First-principles data

Task: estimate the r²SCAN result for LaYNi2S6 (P4/mmm).
Answer: density of states within about 0.2 eV of the Fermi level 0.494 states/eV per atom

Q: What does GGA-PBEsol give for CrMn3Ge4 (R3) (-2.4% axial strain in the [0001] direction)?
A: The density of states within about 0.2 eV of the Fermi level is 0.752 states/eV per atom, the spin polarisation near the Fermi level is 16.99 % and the largest spin moment on one atom is 1.984 μB.

Q: What does GGA-PBE give for RuNi (P4/mmm)?
A: The density of states within about 0.2 eV of the Fermi level is 1.395 states/eV per atom and the mean Fermi velocity is 3.719 10⁵ m/s.

Q: What does LDA give for Mn2CoNi (P4/mmm) (shear strain of +3.6% between the [100] and [001] directions)?
A: The density of states within about 0.2 eV of the Fermi level is 0.986 states/eV per atom, the mean Fermi velocity is 2.450 10⁵ m/s, the spin polarisation near the Fermi level is 32.81 % and the largest spin moment on one atom is 3.135 μB.

Task: estimate the GFN1-xTB (tight binding) result for ordered Sn0.125Si0.375Ge0.5 (R3m) (-3.6% equibiaxial strain in (10-10)).
Answer: density of states within about 0.2 eV of the Fermi level 0.090 states/eV per atom, energy relative to the unstrained cell 25.75 meV/atom and mean in-plane stress, positive in tension -4.682 GPa

Task: estimate the GGA-PBEsol result for B27 titanium monosilicide (under biaxial strain of +3% in the (001) plane, other dimensions fixed).
Answer: density of states within about 0.2 eV of the Fermi level 0.319 states/eV per atom, energy relative to the unstrained cell 28.38 meV/atom and mean in-plane stress, positive in tension 9.731 GPa

Q: What does GGA-PBEsol give for FePdNi (Imm2) (-3% uniaxial strain along [010])?
A: The density of states within about 0.2 eV of the Fermi level is 0.709 states/eV per atom, the mean Fermi velocity is 3.692 10⁵ m/s, the spin polarisation near the Fermi level is -56.60 %, the largest spin moment on one atom is 2.875 μB, the energy relative to the unstrained cell is 2.700 meV/atom and the uniaxial stress, positive in tension is -2.014 GPa.

Q: What does SCAN give for TiIrO4 (I-4m2)?
A: The density of states within about 0.2 eV of the Fermi level is 0.567 states/eV per atom.